First-principles data

According to HSE06 on r2SCAN+rVV10 geometries, layered hexagonal (held flat) AlN with Mg on 8.33% of the cation sites and Si on 8.33% of the cation sites (clamped to the wurtzite phase's (0001) plane at +3% biaxial strain, one quasi-random Al40Mg4Si4N48 cell) (remark: not checked against measurements) has a top of the valence band relative to that in the wurtzite film after aligning at the anion sites of 0.81 eV and an anion-aligned CBM shift from the wurtzite film of 0.84 eV.